triclinic Au5AgFr2S4 (space group #2) by r²SCAN => polycrystalline shear wave velocity 0.860 km s⁻¹, Debye temperature ΘD from the average sound velocity 91.00 K
tetragonal Cu3WTi4 (space group #123) by PBEsol => polycrystalline shear wave velocity 2.559 km s⁻¹, Debye temperature ΘD from the average sound velocity 351.1 K